Simulation summary

Calculations on a Sc4PdNi3(10-10) slab (#166) (3.9 Å thick film) with r2SCAN+rVV10 (remark: doubtful: it includes the strain energy of another functional's geometry) yield a surface energy of 1.7 J/m^2.
Calculations on a MgMnF4(110) slab (#15) (9.2 Å thick film) with r2SCAN+rVV10 yield a surface energy of 0.8 J/m^2.
Calculations on a WPt5Zn4(110) slab (#123) (7.9 Å thick film) with r²SCAN yield a surface energy of 2.0 J/m^2.
Calculations on the (10-10) surface of Y2Ni3Cu (P63/mmc) (13.2 Å film) with HSE06 (remark: doubtful: it includes the strain energy of another functional's geometry) yield a surface energy of 1.3 J/m^2.
Calculations on the (11-20) surface of Cs3F2Cl (P-3m1) (11.0 Å film) with optB88-vdW (remark: doubtful: it includes the strain energy of another functional's geometry) yield a surface energy of 0.3 J/m^2.
With r2SCAN+rVV10, we obtain for the (010) surface of HfTi3Si4 (Pmc21) (10.1 Å film) a surface energy of 2.8 J/m^2.
With r²SCAN, we obtain for the (010) surface of RbO3 (P21/c) (14.1 Å film) (remark: doubtful: it includes the strain energy of another functional's geometry) a surface energy of 0.2 J/m^2.
Calculations on the (11-20) surface of CuIrS2 (R-3m) (14.3 Å film) with r²SCAN yield a surface energy of 1.1 J/m^2.
With EAM (force field), we obtain for a Ta3W3Mo2(100) slab (#71) (8.0 Å thick film) a surface energy of 2.6 J/m^2.
With PET-OMat-S (machine-learned potential), we obtain for the (100) surface of CoPdSi (P4/nmm) (7.0 Å film) a surface energy of 1.8 J/m^2.
With r²SCAN, we obtain for a CaY2Ag6(10-10) slab (#191) (7.0 Å thick film) a surface energy of 1.1 J/m^2.
With r2SCAN+SOC, we obtain for an In5P4As(11-20) slab (#166) (3.9 Å thick film) (remark: doubtful: it includes the strain energy of another functional's geometry) a surface energy of 0.5 J/m^2.
With HSE06, we obtain for a Sc3Zr(0001) slab (#194) (10.1 Å thick film) (remark: doubtful: it includes the strain energy of another functional's geometry) a surface energy of 1.5 J/m^2.
With r2SCAN+D3(BJ), we obtain for a SrAu2Zn2(100) slab (#139) (8.4 Å thick film) a surface energy of 1.1 J/m^2.
With r²SCAN, we obtain for a ZrNiCuAl(11-20) slab (#187) (6.2 Å thick film) a surface energy of 2.1 J/m^2.
Calculations on an Y3Pd(100) slab (#62) (7.0 Å thick film) with r²SCAN (remark: doubtful: it includes the strain energy of another functional's geometry) yield a surface energy of 1.2 J/m^2.
Calculations on a Sn4GeTe5(100) slab (#79) (19.7 Å thick film) with LDA (remark: doubtful: it includes the strain energy of another functional's geometry) yield a surface energy of 0.4 J/m^2.
Calculations on the (010) surface of Ga2SSe2 (Cm) (5.6 Å film) with LDA (remark: doubtful: it includes the strain energy of another functional's geometry) yield a surface energy of 0.6 J/m^2.
Calculations on a Tl2S2Te(110) slab (#36) (17.8 Å thick film) with PBEsol yield a surface energy of 0.3 J/m^2.
With PBEsol, we obtain for a CaMg6Y2(10-10) slab (#191) (15.6 Å thick film) a surface energy of 0.9 J/m^2.
With PBEsol, we obtain for the (110) surface of Zr2TiNi (P4mm) (4.4 Å film) a surface energy of 1.7 J/m^2.
With LDA, we obtain for a LaSnO(100) slab (#129) (6.1 Å thick film) (remark: doubtful: it includes the strain energy of another functional's geometry) a surface energy of 0.8 J/m^2.
Calculations on a Ba2PN3(001) slab (#2) (12.5 Å thick film) with HSE06 yield a surface energy of 0.8 J/m^2.
Calculations on the (001) surface of ScHfNi (Pnma) (11.4 Å film) with PET-OMat-S (machine-learned potential) yield a surface energy of 1.5 J/m^2.